First-principles data

Formula  Space group  Case  Functional  Remark  ΔE_sub [eV]
In5P3As2  Cm  Ge substituting for As (site 2 of 2), 1 in 6  PET-MAD-S 1.6 (machine-learned potential)  -  1.46
Sc₂GaN₃  P-3m1  In dopant on a Sc site (InSc), 1 of 8 replaced  DFT (PBE)  -  4.72
In3Ga2AlP6  P3m1  Hg substituting for Ga (site 1 of 2), 1 in 6  revPBE+D3(BJ)  doubtful: it includes the strain energy of another functional's geometry  1.88
NaLaScNbO₆  C2/m  Ca dopant on a La site (CaLa), 1 of 4 replaced  DFT (PBEsol)  doubtful: the cells may differ in a second way, such as a distortion that only some of them made, so their differences needn't come from the stated change  3.85
MgCu2-type SrPt₂  -  Pd dopant on a Pt site (PdPt), 1 of 16 replaced  PET-OMat-S (machine-learned potential)  -  0.34
BST 50/50  P4mm  Zr dopant on a Ti site (ZrTi) (6-fold site), 1 of 6 replaced  AM05  doubtful: it includes the strain energy of another functional's geometry  -0.47
ordered Cd₀.₅Zn₀.₅Se  R3m  Ga dopant on a Cd site (GaCd), 1 of 7 replaced  r2SCAN meta-GGA  doubtful: it includes the strain energy of another functional's geometry  1.14
ordered Ge₀.₁₂₅Si₀.₈₇₅  P3m1  Bi dopant on a Ge site (BiGe), 1 of 4 replaced  LAK  doubtful: it includes the strain energy of another functional's geometry  2.32